At the LAK on r2SCAN geometries level, a Zn atom (bonded to 4 O; to 5 O without the defect; 2.81 Å from the defect) at an O vacancy holding two H (charge +2; as one H on metal and a hydroxyl; the missing O was bonded to 3 In; nearest metals In at 2.0 Å, In at 2.3 Å, In at 2.7 Å, Zn at 2.8 Å and In at 3.5 Å) in amorphous indium zinc oxide with an atomic In:Zn ratio of 5:1 (remark: such values missed their lab check; a learned potential made the glass) shows an electric quadrupole interaction constant C_Q(⁶⁷Zn) of 17.5 MHz.